Q: What does harmonic transition-state theory on rev-vdW-DF2 give for the reaction RhCp(CO)2* → RhCp(CO)* + CO* on Rh(211) precovered with 1.7 (Cp) per nm² (1.78 nm² cell) (remark: this method missed its lab check on clean surfaces' barriers; the layer rearranges into a higher form than its reference, and a lower one may exist; an adsorbate's ring lies on the surface, and has nearly left its metal; the search may have missed a lower arrangement of the layer; may be too fast, as any rise to the separated fragments isn't counted)?
A: The log10 of the forward rate coefficient in s⁻¹ at 200 °C is 10.3, the log10 of the forward rate coefficient in s⁻¹ at 300 °C is 10.8 and the log10 of the forward rate coefficient in s⁻¹ at 400 °C is 11.1.